zinc-blende indium phosphide, Be$_{\mathrm{In}}$-Sn$_{\mathrm{In}}$ pair, defect charge of 0 by r2SCAN → average partial charge from Bader analysis of 2 indium atoms 5.4 Å away from the defect center 0.82 e, In Bader charge (one atom, 6.1 Å from the defect center) 0.82 e, In Bader charge (one atom, 6.3 Å from the defect center) 0.82 e